First-principles data

compound & space group & theory & remark & volume per atom [Å^3/atom] \\
\hline
Zr₂TiHfSe₂Te₆ & No. 1 & rVV10 & - & 29.3 \\
Zr3PdPt3As4 & Cm & DFT (r2SCAN) & - & 20.7 \\
Na₂K₃RbAs₂ & No. 156 & DFT (r2SCAN) & - & 33.2 \\
RhYTe & No. 216 & DFT (r2SCAN) & - & 22.9 \\
BiIn₂LiSeS & No. 44 & PET-OMAD-S (machine-learned potential) & - & 28.1 \\
Sn₂In₆Ag₂Au₅Cu & No. 42 & PET-MAD-S 1.6 (machine-learned potential) & - & 20.8 \\
K2SrCd2O4 & C2/m & DFT (r2SCAN) & - & 18.7 \\
Bi₂ZnSrBa & No. 36 & DFT-PBEsol & - & 34.3 \\
Hf₂Ag₃LiBa₄S₁₀ & No. 1 & DFT-PBEsol & - & 23.4 \\
Sc4GaC2Sb & P-6m2 & DFT-PBEsol & - & 17.1 \\
Ru6CoRhAl8 & Cmmm & BEEF-vdW & - & 13.4 \\
NiCuMn₂Ca₂As₄ & No. 24 & PET-OMat-S (machine-learned potential) & - & 17.7 \\
ZrCu₂S₃ & No. 12 & DFT-PBEsol & - & 18.1 \\
AuCo₂Zr₂ & No. 127 & SevenNet-l3i5 (machine-learned potential) & - & 16.6 \\
Pt₃Ni₂Pd₄ & No. 42 & HISS & doubtful & 14.4 \\
CuAgIn2Sb2S8 & Imm2 & DFT-PBEsol & - & 21.7 \\
SnCu₄GeTe₆ & No. 8 & DFT (r2SCAN) & - & 27.8 \\
Ba2SrS3 & P-3m1 & AM05 & - & 30.7 \\
full-Heusler AuBa₂Sb & - & SevenNet-0 (machine-learned potential) & - & 36.2 \\
SrPtAuAl5 & Imm2 & DFT (r2SCAN) & - & 19.2 \\
SnCd₄Se₂Te₃ & No. 5 & DFT-PBEsol & - & 25.8 \\
Al₅Co₂Rh₂Ru & No. 8 & DFT-PBEsol & - & 12.4 \\
MoVS₂Te₂ & No. 8 & rev-vdW-DF2 & - & 21.3 \\
GaAgTeSe & No. 24 & DFT-PBEsol & - & 27.0 \\